First-principles data

We ran LDA on r2SCAN+rVV10 geometries on a free-standing (111) film of 6 cation layers cut from polar orthorhombic (Pca21) Hf0.5Zr0.5O2 (polar axis c, Hf and Zr in alternate planes, 1×2 cell, with 2 × (OH⁻ added on the positive face and H⁺ added on the negative face), doped with 2 Y for Hf and 1 O vacancy per 91 Å² cell, dopants in the outermost cation layer at the polarization's negative face) (remark: the same calculation in r2SCAN+rVV10 missed its lab check; includes a lasting rearrangement of the host) and found that its energy of segregation from the film centre (negative if exothermic) is -1.286 eV per Y.